Hf2ZrIr9 in P4/mmm was studied in hybrid DFT (HSE06), where its c33 equals 487.1 GPa, its c44 equals 239.4 GPa and its polycrystalline Poisson's ratio ν (Hill average) equals 0.243.

LaRhNiP2 in P4/nmm was studied in DFT (PBEsol), where its c33 equals 260.2 GPa, its c44 equals 111.5 GPa, its polycrystalline Poisson's ratio ν (Hill average) equals 0.265, its polycrystalline P-wave velocity equals 6.023 km/s, its aggregate shear-wave velocity VS equals 3.407 km/s and its Debye temperature (elastic) equals 451.7 K.

Within DFT (PBEsol), Pd2Ag2Al in I4/mmm is found to have a c33 of 177.2 GPa, a c44 of 71.99 GPa, a polycrystalline Poisson's ratio ν (Hill average) of 0.345, a polycrystalline P-wave velocity of 4.643 km/s, an aggregate shear-wave velocity VS of 2.256 km/s and a Debye temperature (elastic) of 305.1 K.

Li2PbGeCl6 in R3 was studied in DFT (r2SCAN), where its c33 equals 22.34 GPa, its c44 equals 6.83 GPa, its polycrystalline Poisson's ratio ν (Hill average) equals 0.295, its polycrystalline P-wave velocity equals 2.679 km/s, its aggregate shear-wave velocity VS equals 1.444 km/s and its Debye temperature (elastic) equals 165.0 K.

TaIrRhZn in I-4m2 was studied in DFT (PBEsol), where its c33 equals 359.3 GPa, its c44 equals 128.8 GPa and its polycrystalline Poisson's ratio ν (Hill average) equals 0.331.

Pd3AuP8 in R-3 was studied in DFT (PBEsol), where its c33 equals 227.8 GPa, its c44 equals 96.71 GPa and its polycrystalline Poisson's ratio ν (Hill average) equals 0.294.

Within hybrid DFT (HSE06), GaB5P6 in P3m1 is found to have a c33 of 428.5 GPa, a c44 of 108.9 GPa, a polycrystalline Poisson's ratio ν (Hill average) of 0.161 and a Vickers hardness (empirical model) of 19.67 GPa.

Within DFT (PBEsol), Ti3Mo3Ge2Si in P-62m is found to have a c33 of 272.2 GPa, a c44 of 85.09 GPa, a polycrystalline Poisson's ratio ν (Hill average) of 0.313, a polycrystalline P-wave velocity of 6.328 km/s, an aggregate shear-wave velocity VS of 3.302 km/s and a Debye temperature (elastic) of 444.8 K.

Ag2TeI6 in P-31m was studied in rVV10, where its c33 equals 24.67 GPa, its c44 equals 3.24 GPa and its polycrystalline Poisson's ratio ν (Hill average) equals 0.359.

HfZrNbS6 in P312 was studied in rVV10, where its c33 equals 49.28 GPa, its c44 equals 11.99 GPa and its polycrystalline Poisson's ratio ν (Hill average) equals 0.235.

MoCr8 in I4/mmm was studied in DFT (PBEsol), where its c33 equals 515.0 GPa, its c44 equals 101.3 GPa, its polycrystalline Poisson's ratio ν (Hill average) equals 0.301, its polycrystalline P-wave velocity equals 7.443 km/s, its aggregate shear-wave velocity VS equals 3.970 km/s and its Debye temperature (elastic) equals 582.3 K.

IrAu2Zn5 in I4/mmm was studied in DFT (PBEsol), where its c33 equals 186.6 GPa, its c44 equals 75.61 GPa, its polycrystalline Poisson's ratio ν (Hill average) equals 0.358, its polycrystalline P-wave velocity equals 4.103 km/s, its aggregate shear-wave velocity VS equals 1.931 km/s and its Debye temperature (elastic) equals 265.9 K.

Within DFT (LDA), Sb4Te3SeBr4 in P3m1 is found to have a c33 of 36.55 GPa, a c44 of 16.34 GPa, a Γ-point frequency of the computational cell's topmost phonon branch of 200.6 cm-1, a ΔH_mix relative to SbTeBr (P3m1) and SbSeBr (P3m1) of 3.571 meV/atom and a polycrystalline Poisson's ratio ν (Hill average) of 0.263.

Within DFT (PBEsol), La3CSb in P63/mmc is found to have a c33 of 105.2 GPa, a c44 of 22.41 GPa, a polycrystalline Poisson's ratio ν (Hill average) of 0.293, a polycrystalline P-wave velocity of 3.492 km/s, an aggregate shear-wave velocity VS of 1.891 km/s and a Debye temperature (elastic) of 212.4 K.

Within SG4, InAlSe2 in I4/mcm is found to have a c33 of 96.10 GPa, a c44 of 24.49 GPa, a polycrystalline Poisson's ratio ν (Hill average) of 0.223, a polycrystalline P-wave velocity of 3.680 km/s, an aggregate shear-wave velocity VS of 2.197 km/s and a Debye temperature (elastic) of 249.5 K.

Within DFT (PBEsol), TiZrO in P3m1 is found to have a c33 of 318.8 GPa, a c44 of 88.11 GPa, a polycrystalline Poisson's ratio ν (Hill average) of 0.285, a polycrystalline P-wave velocity of 6.956 km/s, an aggregate shear-wave velocity VS of 3.814 km/s and a Debye temperature (elastic) of 527.2 K.